DFT results

Within rVV10, Sn2S2SeTe [P3m1] is found to have a C33 of 31.27 GPa, a C44 of 7.50 GPa and a Poisson's ratio (Hill) of 0.329.

Within r2SCAN, BeCu2SnTe4 [I-42m] is found to have a cell parameter a of 5.985 Å, a cell length c of 12.07 Å, a density ρ of 5.878 g cm⁻³, a mean NN distance of 2.542 Å and a mean separation ⟨d⟩ between copper and its 4 closest neighbors of 2.565 Å.

Within PBEsol, LuAlTa2O8 [Imm2] is found to have an electron band mass of 0.84 m₀.

half-Heusler ZrNiGe [F-43m] ((001) plane strained biaxially by +1.5%) was studied in SG4, where its strain-induced change in total energy equals 6.474 meV per atom and its mean in-plane stress (negative in compression) equals 4.237 GPa.